{"formula": "HfTiSnS6", "sg": "Cm", "case": "2D sheet, 3-layer slab", "xc": "PET-OMat-S+D3(BJ) (machine-learned potential)", "cleavage energy [J/m²]": 0.40}